{"compound": "o-HfO2 (Pca21) with 6.25 cation % Y filled layer by layer into adjacent cation planes stacked along [001] and compensating vacancies at 1.56% of the O positions", "system": "crossing pathway (O through the cation planes, via Pbcm), uniform ferroelectric switching in a Hf30Y2O63 supercell at zero stress", "method": "DFT-PBEsol", "remark": "not checked against measurements", "switching barrier [meV per formula unit]": 157.6, "energy of the reversed state relative to the start, with the dopants left in place [meV per formula unit]": -0.1, "spontaneous polarization (half the charge switched along c) [μC/cm²]": 65.8}
{"compound": "amorphous Ga-Zn oxide (Ga:Zn = 2:1)", "system": "O atom (bonded to 2 Ga and 1 Zn; 2.67 Å from the defect) at an O vacancy holding one H (charge +1; as H on metal; the missing O was bonded to 2 Ga and 1 Zn; nearest metals Ga at 2.1 Å, Zn at 2.4 Å, Ga at 2.5 Å, Ga at 2.6 Å and Zn at 3.2 Å)", "method": "HSE06 on r2SCAN geometries", "remark": "such values missed their lab check; a learned potential made the glass", "quadrupole coupling C_Q of ¹⁷O [MHz]": 5.26}